With PET-OMAD-S (machine-learned potential), we obtain for Ag5CuSn2 (Pmm2) (under uniaxial strain of +1% in the [010] direction) an atomic volume of 17 Å³/atom.
With PET-OMat-S (machine-learned potential), we obtain for In6AsSb5 (P-4m2) an elastic tensor component C44 of 25.01 GPa, an isotropic Poisson ratio (VRH) of 0.303, a H_V (empirical estimate) of 2.739 GPa, a speed of sound (longitudinal, polycrystalline) of 3.455 km/s, a transverse sound velocity v_t of the polycrystalline aggregate of 1.837 km/s and a θ_D^el of 186.2 K.
With SCAN, we obtain for BaSrNb2O6 (P4/mmm) (remark: doubtful) a mean density of states in a window of roughly ±0.2 eV centred on E_F of 0.247 states/eV per atom.
Calculations on cubic Heusler Mn3Ga with SevenNet-l3i5 (machine-learned potential) (remark: not the ground state) yield an atomic volume of 12 Å³/atom.
Calculations on CaCd2Zn3O6 (P3m1) with HSE06@PBE yield a calculated E_gap of 1.7 eV.
Calculations on a sheet of CoBrCl (+1.5% biaxial strain in its plane) with DFT (PBEsol) yield a lowest optical-branch frequency at the BZ center (negative for an imaginary mode) of -72.89 cm⁻¹.
Calculations on AlInGa2S6 (R3) (under uniaxial strain of -1.5% in the [11-20] direction) with PBE+D3 yield a strain energy per atom of 1.281 meV per atom and a uniaxial tensile stress (negative in compression) of -1.486 GPa.
Calculations on VTiGe2 (Amm2) (lattice fixed to that of HfTiGe2) with DFT-LDA yield a mean NN distance of 2.630 Å and an average nearest-neighbor distance at the 12-coordinate V site of 2.865 Å.
Calculations on ordered AlP0.75As0.25 (Amm2) (under biaxial strain of -3.6% in the (001) plane) with GFN1-xTB (tight binding) yield a strain energy per atom of 18.66 meV per atom and an average in-plane stress (tensile positive) of -4.076 GPa.
Calculations on BaAl2ZrO6 (R32) with r2SCAN meta-GGA yield a density of 5.794 g/cm³, a mean NN distance of 1.996 Å, a length of lattice vector a of 5.345 Å, a c lattice constant of 13.15 Å and an average nearest-neighbor distance at the 3-coordinate Zr site of 2.071 Å.
With DFT (PBE), we obtain for PbSnNb2O6 (P4/mmm) a mean density of states in a window of roughly ±0.2 eV centred on E_F of 0.409 states/eV per atom.
With DFT (PBE), we obtain for InAl2NP2 (I-4m2) a calculated E_gap of 0.3 eV.
With SevenNet-0 (machine-learned potential), we obtain for CrNbO4 (Imm2) an atomic volume of 19 Å³/atom.
Calculations on BaSnTi2O6 (P4/mmm) with DFT-LDA (remark: doubtful) yield a conduction-band effective mass of 0.60 m_e.
With revTPSS, we obtain for KCrAs2O7 (C2) a highest spin moment of any atom of 2.751 Bohr magnetons.
With DFT (PBE), we obtain for ordered AlAs0.5Sb0.5 (P-4m2) a hole effective mass (harmonic mean over directions) of 0.190 m_e.
Calculations on NbTiS4 (P-6m2) with DFT-LDA yield a mean density of states in a window of roughly ±0.2 eV centred on E_F of 0.560 states/eV per atom.
Calculations on hexagonal Na3Sb (under biaxial strain of +0.75% in the (0001) plane) with WC yield a hole effective mass (harmonic mean over directions) of 0.186 m_e, a strain energy per atom of 0.583 meV per atom and an average in-plane stress (tensile positive) of 0.409 GPa.
Calculations on ordered MoS1.5Se0.5 (P3m1) (under uniaxial strain of +0.5% in the [11-20] direction) with GFN1-xTB (tight binding) (remark: doubtful: it relaxed to a cell whose proportions differ from the given one's by over 8%) yield an atomic volume of 19 Å³/atom.
With DFT (PBE), we obtain for Zn2HfSnN4 (Pc) (16 GPa) a length of lattice vector a of 5.306 Å, a lattice constant b of 6.568 Å, a c lattice constant of 5.773 Å, a density of 7.989 g/cm³, a mean NN distance of 1.999 Å and a shortest Sn–X distance (X in the first shell) of 2.028 Å.
Calculations on ordered Ge0.5Si0.5O2 (Cmmm) (under biaxial strain of +2% in the (001) plane) with DFT-LDA yield an atomic volume of 9 Å³/atom.
With DFT (PBE), we obtain for Na3BiSe3 (P2_13) (2 GPa) a hole effective mass (harmonic mean over directions) of 1.153 m_e.
With SevenNet-0 (machine-learned potential), we obtain for CoPtGeSi (Pmn2_1) (remark: without LO-TO splitting) a highest optical phonon frequency at Γ of 372 cm⁻¹.
Calculations on LaBiAl2O6 (I-42m) with MACE-MPA-0 (machine-learned potential) yield an atomic volume of 11 Å³/atom.
Calculations on HfPtSe4 (P2/m) (under biaxial strain of +1% in the (100) plane) with rVV10 yield a strain energy per atom of 1.616 meV per atom and an average in-plane stress (tensile positive) of 1.070 GPa.
With GW (G0W0 from PBE), we obtain for ordered Hf0.5Zr0.5S2 (P2/m) (sheared by +4.5% between the [010] and [100] axes) a calculated E_g^dir of 1.719 eV.
With r2SCAN meta-GGA, we obtain for Al5BN6 (P3m1) (10 GPa) a length of lattice vector a of 2.990 Å, a c lattice constant of 14.43 Å, a density of 3.416 g/cm³, a mean NN distance of 1.778 Å, a shortest N–X distance (X in the first shell) of 1.503 Å and a first-shell N bond distance (max.) of 1.877 Å.
With DFT (PBEsol), we obtain for WMoMnB2 (Cmmm) (under biaxial strain of -1.5% in the (001) plane) an atomic volume of 10 Å³/atom.
Calculations on Sc2NbSbO8 (Cm) with r2SCAN meta-GGA yield a lowest optical-branch frequency at the BZ center (negative for an imaginary mode) of 75.41 cm⁻¹, a relative permittivity ε_r (electronic contribution, averaged over directions) of 3.993 and a directionally averaged long-wavelength refractive index of 1.998.
Calculations on Li2TaNbO6 (R-3) (under biaxial strain of +3% in the (0001) plane) with DFT (PBE) (remark: without LO-TO splitting) yield a highest optical phonon frequency at Γ of 854 cm⁻¹.
Calculations on AgAuSSe (R3m) with LAK (remark: doubtful: it includes the strain energy of another functional's geometry) yield a heat of formation of 0.1 eV atom⁻¹.
Calculations on ordered Ga0.5Al0.5Sb (R3m) with PBE+D3(BJ) (remark: without LO-TO splitting) yield a highest optical phonon frequency at Γ of 323 cm⁻¹.